Calculated properties

| Crystal | Space group | Case | Method | Remark | Result |
|---|---|---|---|---|---|
| Fe2ZnSe4 | C2/m | - | vdW-DF2 | - | DOS near EF (about ±0.2 eV) 0.684 states/eV per atom; degree of spin polarisation around EF -23.28 %; max. atomic spin moment ms 1.259 Bohr magnetons |
| VSSe | Cm | same cell size and shape as MoSSe | DFT (LDA) | - | DOS near EF (about ±0.2 eV) 0.784 states/eV per atom; degree of spin polarisation around EF -18.44 %; max. atomic spin moment ms 0.603 Bohr magnetons |
| Ru2PtTi | P2_1/m | - | DFT (r2SCAN) | - | DOS near EF (about ±0.2 eV) 0.929 states/eV per atom |
| SnAu4La | F-43m | - | DFT-PBEsol | - | DOS near EF (about ±0.2 eV) 0.375 states/eV per atom |
| PtTi5 | C2/m | same cell size and shape as V5Pt | DFT-PBEsol | - | DOS near EF (about ±0.2 eV) 1.477 states/eV per atom; isotropic shear modulus μ (Hill approximation) 39.26 GPa; polycrystalline Young's modulus (Hill) 112.2 GPa; Poisson's ratio νH in the Hill approximation 0.428; longitudinal wave speed cL in a polycrystal 5.861 km/s; vt (polycrystal) 2.075 km/s |
| Au4CuZnGa2 | P4/mmm | on the lattice of Rh4CuZnGa2 | WC | - | DOS near EF (about ±0.2 eV) 0.234 states/eV per atom |
| LaTiNi2Ge2 | P-3m1 | +2% biaxial strain in the (0001) plane | DFT-PBEsol | - | DOS near EF (about ±0.2 eV) 0.693 states/eV per atom; total energy per atom referenced to zero strain 10.67 meV per atom; avg. in-plane stress (+ = tension) 5.232 GPa |
| Al3Y3AgCuZn | P-6 | - | r2SCAN-L | - | DOS near EF (about ±0.2 eV) 0.518 states/eV per atom |
| ordered Cd0.5Hg0.5S | P4/mmm | - | LDA (VWN) | - | DOS near EF (about ±0.2 eV) 0.293 states/eV per atom; average vF 5.295 10⁵ m/s |
| ReCoAs2 | P6_3/mmc | - | DFT (r2SCAN) | - | DOS near EF (about ±0.2 eV) 0.618 states/eV per atom; isotropic shear modulus μ (Hill approximation) 55.12 GPa; polycrystalline Young's modulus (Hill) 150.8 GPa; elastic stiffness coefficient c11 213.8 GPa; elastic stiffness coefficient c12 179.6 GPa; elastic stiffness coefficient c13 151.6 GPa |
| Sn2Co3 | P4/mmm | same cell size and shape as Co3Ga2 | DFT (r2SCAN) | doubtful | DOS near EF (about ±0.2 eV) 0.620 states/eV per atom; degree of spin polarisation around EF -46.50 % |
| VNbTi2Si4 | Pmmm | - | DFT (LDA) | - | DOS near EF (about ±0.2 eV) 0.557 states/eV per atom |